Calculations on the band of the Si-N stretch of NH bonded to two Si (mixed with the Si-N stretch of NH2 bonded to Si; one mode per cell) at the reacting site after the step N-H* + Hf(NMe2)4 → N-Hf(NMe2)3* + HNMe2 on a-Si3N4 surface model with NH2 and NH terminations (areal densities of 4.3 and 4.3 nm⁻², respectively) (lateral cell size 1.2 nm²) with DFT (PBEsol) (remark: not checked against measurements; one small patch, and a learned potential made the glass; the product may have lower forms; rough, from few k-points) yield an absolute IR intensity A per cell (E ∥ surface, both directions summed) of 310 km/mol.

With DFT (PBEsol), we obtain for the band of the rock of SiH3 bonded to Si (2 modes per cell) at the reacting site after the step Si2H6(g) → SiH3* + SiH3* (at the two atoms of one dimer (bare Si and bare C)) on otherwise H-passivated Si(001)-(2×1) surface (lateral cell size 2.4 nm²) (remark: not checked against measurements; the product may have lower forms; rough, from few k-points) an absolute IR intensity A per cell (E ∥ surface, both directions summed) of 0.5 km/mol.

With r2SCAN+rVV10, we obtain for the band of the Ge-H stretch of GeH3 bonded to Si (one mode per cell) at the reacting site after the step GeH4(g) → GeH3* + H* (at the two atoms of one dimer (bare Si and bare Si)) on clean Si0.25Ge0.75(001)-2×1 (2.5 nm² cell) (remark: not checked against measurements; the product may have lower forms) an infrared intensity per cell for polarization perpendicular to the surface of 26 km/mol.

With DFT (PBEsol), we obtain for the band of the O-H stretch of weakly hydrogen-bonded OH bonded to Ga and Si (one mode per cell) at the reacting site before the step Ga-O-H* + HfCl4 → Ga-O-HfCl3* + HCl (earlier: GaMe3 binds at O-H and loses Me as CH4, then H2O replaces the grafted group's Me with OH, releasing CH4 (twice)) on OH-terminated α-cristobalite SiO2(101) with 4.9 single Si-OH groups per nm² (lateral cell size 1.6 nm²) (remark: not checked against measurements; another conformer than in r2SCAN+rVV10; rough, from few k-points) an absolute IR intensity A per cell (E ∥ surface, both directions summed) of 690 km/mol.

With rev-vdW-DF2, we obtain for the band of the skeletal bend at CH bonded to two C and Co (the higher in wavenumber of 2 such; 2 modes per cell) at the reacting site after the step aniline → NHPh* + H* (aniline dissociates at a bond to H) on pristine Co(0001) (lateral cell size 0.8 nm²) (remark: not checked against measurements; the product may have lower forms) an infrared intensity per cell for polarization perpendicular to the surface of 0.6 km/mol.

Calculations on the band of the Ru-O stretch of O bonded to C and Ru (2 modes per cell) at the reacting site after the step W(CO)6 → W(CO)5* + CO* on bare Ru(0001) (1.0 nm² cell) with rev-vdW-DF2 (remark: not checked against measurements; the product may have lower forms) yield an infrared intensity per cell for polarization perpendicular to the surface of 0.3 km/mol.

With rev-vdW-DF2, we obtain for the band of the symmetric Mo-C stretch of C bonded to Mo and O (one mode per cell) at the reacting site after the step Mo(CO)6 → Mo(CO)5* + CO* on pristine W(110) (lateral cell size 1.1 nm²) (remark: not checked against measurements; the product may have lower forms) an infrared intensity per cell for polarization perpendicular to the surface of 5.4 km/mol.

Calculations on the band of the umbrella of CH3 bonded to C (one mode per cell) at the reacting site after the step Pt(MeCp)Me3 → Pt(MeCp)Me2* + Me* on pristine Mo(110) (lateral cell size 1.1 nm²) with rev-vdW-DF2 (remark: not checked against measurements; other bonds also changed, which the equation doesn't show; the product may have lower forms) yield an infrared intensity per cell for polarization perpendicular to the surface of 0.3 km/mol.